Simulation summary

crystal & system & theory & remark & energy referenced to the polar Pca21 structure [meV per formula unit] \\
\hline
antipolar Pbca-Hf0.5Zr0.5O2 with 12.5% of the host cations replaced by iron and 3.12% of the oxygen sites left vacant to compensate & fully relaxed, single Hf14Zr14Fe4O62 SQS & LDA & not checked against measurements & -2.7 \\
ZrO2 in the tetragonal P42/nmc phase with 3.12% aluminum and 3.12% tantalum substitution on the cation sublattice & fully relaxed, single Zr30AlTaO64 SQS & r2SCAN & the same calculation in r2SCAN+rVV10 missed its lab check & 14.0 \\
P21/c HfO2 with 3.12% of the cations replaced by Ti & fully relaxed, single Hf31TiO64 SQS & HSE06 on r²SCAN+rVV10 geometries & not checked against measurements & -71.3 \\
Hf0.5Zr0.5O2:Gd (12.5 cat%) in the monoclinic P21/c phase with compensating V_O on 3.12% of sites & fully relaxed, single Hf14Zr14Gd4O62 SQS & HSE06 on r²SCAN+rVV10 geometries & not checked against measurements & -36.4 \\
antipolar Pbca-ZrO2 with 12.5% of the host cations replaced by antimony and 3.12% of the oxygen sites left vacant to compensate & fully relaxed, single Zr28Sb4O62 SQS & r2SCAN & not checked against measurements & 23.4 \\
monoclinic (P21/c) Hf0.5Zr0.5O2 with Gd on 3.12% and Ga on 3.12% of cation sites and compensating vacancies on 1.56% of O sites & fully relaxed, single Hf15Zr15GdGaO63 SQS & HSE06 on r²SCAN+rVV10 geometries & not checked against measurements & -57.4 \\
ZrO2:Y,Ce (antipolar Pbca, Y = 12.5% of cations, Ce = 6.25% of cations, compensating V_O = 3.12% of O sites) & fully relaxed, single Zr26Y4Ce2O62 SQS & r2SCAN & not checked against measurements; the polar phase is strongly distorted; the antipolar phase is strongly distorted & 2.1 \\
lanthanum–germanium co-doped tetragonal HfO2 (P42/nmc), on 12.5% and 6.25% of cation sites respectively, with 3.12% of O sites vacant as compensation & fully relaxed, single Hf26La4Ge2O62 SQS & HSE06 on r²SCAN+rVV10 geometries & the same calculation in r2SCAN+rVV10 missed its lab check; the polar phase is strongly distorted; the tetragonal cell is distorted, and is tetragonal only on average & -44.2 \\
6.25 cat% Sr-doped t-HfO2 (P42/nmc) with charge-compensating vacancies on 3.12% of the oxygen sites and dopants filling, one after another, neighboring cation layers normal to the polar-phase b axis & fully relaxed Hf30Sr2O62 supercell & HSE06 on r²SCAN+rVV10 geometries & the same calculation in r2SCAN+rVV10 missed its lab check; the tetragonal cell is distorted, and is tetragonal only on average & -14.8 \\
orthorhombic Pbca (antipolar) ZrO2 doped with Si at a 3.12% cation-site fraction and made O-deficient by uncompensated vacancies on 3.12% of O sites & fully relaxed, single Zr31SiO62 SQS & LDA & not checked against measurements & -12.4 \\
monoclinic (P21/c) HfO2 with Y on 6.25% of cation sites and F on 3.12% of anion sites & fully relaxed, single Hf30Y2O62F2 SQS & r2SCAN & not checked against measurements & -52.9 \\
tetragonal (P42/nmc) ZrO2 with Ca on 3.12% of the cation sites and Mo on 3.12% of the cation sites & stress-free, one quasi-random Zr30CaMoO64 cell & HSE06 on r²SCAN+rVV10 geometries & the same calculation in r2SCAN+rVV10 missed its lab check & 4.3 \\
non-polar orthorhombic (Pbcn) HfO2 with Nb on 6.25% of the cation sites and N on 3.12% of the anion sites & stress-free, one quasi-random Hf30Nb2O62N2 cell & r2SCAN & not checked against measurements & 8.6 \\
t-phase HfO2 (P42/nmc) with 18.8% Al (cation-site basis) and 4.69% compensating O vacancies (O-site basis) & fully relaxed, single Hf26Al6O61 SQS & r²SCAN+rVV10 & this method missed its lab check; the polar phase is strongly distorted; the tetragonal cell is distorted, and is tetragonal only on average & -76.6 \\
m-HfO2 (P21/c) with 12.5 cat.% Ce filling consecutive cation layers one by one along the polar phase's a axis & fully relaxed Hf28Ce4O64 supercell & r2SCAN & not checked against measurements & -40.0 \\
monoclinic (P21/c) ZrO2 with Fe on 18.8% of the cation sites and compensating vacancies on 4.69% of the O sites & stress-free, one quasi-random Zr26Fe6O61 cell & r²SCAN+rVV10 & not checked against measurements; an electronic state is unsure & -52.4 \\
HfO2 in the antipolar Pbca structure, dual-substituted on the cation sublattice with 3.12% Al and 3.12% Ta & fully relaxed, single Hf30AlTaO64 SQS & HSE06 on r²SCAN+rVV10 geometries & not checked against measurements & -6.6 \\
monoclinic (P21/c) ZrO2 with Ga on 3.12% and Sc on 3.12% of cation sites and compensating vacancies on 1.56% of O sites & fully relaxed, single Zr30GaScO63 SQS & LDA & not checked against measurements & -35.6 \\
antipolar Pbca ZrO2 doped with 6.25 cat.% Ge that successively fills adjacent cation planes perpendicular to the b axis of the polar phase & fully relaxed Zr30Ge2O64 supercell & LDA & not checked against measurements & 3.5 \\
monoclinic (P21/c) ZrO2 with Lu on 6.25% of the cation sites and Nb on 6.25% of the cation sites & stress-free, one quasi-random Zr28Lu2Nb2O64 cell & HSE06 on r²SCAN+rVV10 geometries & not checked against measurements & -56.8 \\
antipolar Pbca polymorph of ZrO2 containing 12.5% aluminum in its cation sublattice and 6.25% fluorine in its anion sublattice & fully relaxed, single Zr28Al4O60F4 SQS & PBEsol & not checked against measurements; the polar phase is strongly distorted; a more distorted form of the stress-free polar phase is lower & 6.2 \\
antipolar Pbca-Hf0.5Zr0.5O2 with 6.25% of the host cations replaced by magnesium and 3.12% of the oxygen sites left vacant to compensate & fully relaxed, single Hf15Zr15Mg2O62 SQS & HSE06 on r²SCAN+rVV10 geometries & not checked against measurements & -5.6 \\
gadolinium–titanium co-doped tetragonal Hf0.5Zr0.5O2 (P42/nmc), on 6.25% and 3.12% of cation sites respectively, with 1.56% of O sites vacant as compensation & fully relaxed, single Zr15Hf14Gd2TiO63 SQS & HSE06 on r²SCAN+rVV10 geometries & the same calculation in r2SCAN+rVV10 missed its lab check & 6.9 \\
monoclinic (P21/c) Hf0.5Zr0.5O2 with Ta on 3.12% of the cation sites and N on 1.56% of the anion sites & stress-free, one quasi-random Zr16Hf15TaO63N cell & LDA & not checked against measurements & -47.0 \\